{"compound": "Zr9Pt11", "space_group": "I4/m", "system": "r2SCAN-optimized geometry", "method": "LAK + Boltzmann transport with a constant mean free path", "remark": "the same calculation in r2SCAN missed its lab check; the mean Hall coefficient's sign depends on the scattering that is assumed", "effective carrier density derived from the magnitude of the averaged Hall coefficient at 295 K [×10²² cm⁻³]": 8.52, "Hall mobility per nm of mean free path at 295 K [cm² V⁻¹ s⁻¹]": 0.311}
{"compound": "Bi3Se4", "space_group": "R-3m", "system": "r2SCAN-optimized geometry", "method": "HSE06 + Boltzmann transport with a constant mean free path", "remark": "the same calculation in r2SCAN missed its lab check; without dispersion, so weakly bound layers or chains may lie too far apart; so anisotropic that a polycrystal's value can lie far from the mean", "effective carrier density derived from the magnitude of the averaged Hall coefficient at 295 K [×10²² cm⁻³]": 1.61, "Hall mobility per nm of mean free path at 295 K [cm² V⁻¹ s⁻¹]": 1.13}
{"compound": "LaAg2Si2", "space_group": "I4/mmm", "system": "r2SCAN-optimized geometry", "method": "HSE06 + Boltzmann transport with a constant mean free path", "remark": "the same calculation in r2SCAN missed its lab check", "effective carrier density derived from the magnitude of the averaged Hall coefficient at 295 K [×10²² cm⁻³]": 1.62, "Hall mobility per nm of mean free path at 295 K [cm² V⁻¹ s⁻¹]": 1.85}
{"compound": "ThCr2Si2-type BaRu2As2", "system": "r2SCAN-optimized geometry", "method": "PBEsol + Boltzmann transport with a constant mean free path", "remark": "the same calculation in r2SCAN missed its lab check", "effective carrier density derived from the magnitude of the averaged Hall coefficient at 295 K [×10²² cm⁻³]": 2.56, "Hall mobility per nm of mean free path at 295 K [cm² V⁻¹ s⁻¹]": 0.902}
{"compound": "Ta3B4", "space_group": "Immm", "system": "r2SCAN-relaxed structure, a < b < c", "method": "r2SCAN + Boltzmann transport with a constant mean free path", "remark": "this method missed its lab check", "effective carrier density derived from the magnitude of the averaged Hall coefficient at 295 K [×10²² cm⁻³]": 4.94, "Hall mobility per nm of mean free path at 295 K [cm² V⁻¹ s⁻¹]": 1.19}
{"compound": "Cu5Sn2Te7", "space_group": "C2", "system": "r2SCAN structure, axes b < c < a", "method": "r2SCAN with spin–orbit coupling + Boltzmann transport with a constant mean free path", "remark": "the same calculation in r2SCAN missed its lab check; without dispersion, so weakly bound layers or chains may lie too far apart", "effective carrier density derived from the magnitude of the averaged Hall coefficient at 295 K [×10²² cm⁻³]": 0.308, "Hall mobility per nm of mean free path at 295 K [cm² V⁻¹ s⁻¹]": 4.04}
{"compound": "Zr2Ni3Si4", "space_group": "Cmce", "system": "r2SCAN structure, axes a < c < b", "method": "r2SCAN + Boltzmann transport with a constant mean free path", "remark": "this method missed its lab check; so anisotropic that a polycrystal's value can lie far from the mean", "effective carrier density derived from the magnitude of the averaged Hall coefficient at 295 K [×10²² cm⁻³]": 2.03, "Hall mobility per nm of mean free path at 295 K [cm² V⁻¹ s⁻¹]": 1.48}
{"compound": "Hf2Pd", "space_group": "I4/mmm", "system": "r2SCAN-optimized geometry", "method": "r2SCAN with spin–orbit coupling + Boltzmann transport with a constant mean free path", "remark": "the same calculation in r2SCAN missed its lab check", "effective carrier density derived from the magnitude of the averaged Hall coefficient at 295 K [×10²² cm⁻³]": 4.84, "Hall mobility per nm of mean free path at 295 K [cm² V⁻¹ s⁻¹]": 1.05}
{"compound": "D023 zirconium trialuminide", "system": "r2SCAN-optimized geometry", "method": "LAK + Boltzmann transport with a constant mean free path", "remark": "the same calculation in r2SCAN missed its lab check", "effective carrier density derived from the magnitude of the averaged Hall coefficient at 295 K [×10²² cm⁻³]": 6.37, "Hall mobility per nm of mean free path at 295 K [cm² V⁻¹ s⁻¹]": 0.511}
{"compound": "CsCl-type TiRe", "system": "r2SCAN-optimized geometry", "method": "PBEsol + Boltzmann transport with a constant mean free path", "remark": "the same calculation in r2SCAN missed its lab check", "effective carrier density derived from the magnitude of the averaged Hall coefficient at 295 K [×10²² cm⁻³]": 4.01, "Hall mobility per nm of mean free path at 295 K [cm² V⁻¹ s⁻¹]": 2.48}
{"compound": "Zr2PdSb3", "space_group": "P-4m2", "system": "r2SCAN-optimized geometry", "method": "r2SCAN with spin–orbit coupling + Boltzmann transport with a constant mean free path", "remark": "the same calculation in r2SCAN missed its lab check; so anisotropic that a polycrystal's value can lie far from the mean", "effective carrier density derived from the magnitude of the averaged Hall coefficient at 295 K [×10²² cm⁻³]": 1.65, "Hall mobility per nm of mean free path at 295 K [cm² V⁻¹ s⁻¹]": 1.82}
{"compound": "alpha-tantalum hemicarbide", "space_group": "P-3m1", "system": "r2SCAN-optimized geometry", "method": "r2SCAN with spin–orbit coupling + Boltzmann transport with a constant mean free path", "remark": "the same calculation in r2SCAN missed its lab check", "effective carrier density derived from the magnitude of the averaged Hall coefficient at 295 K [×10²² cm⁻³]": 0.261, "Hall mobility per nm of mean free path at 295 K [cm² V⁻¹ s⁻¹]": 7.84}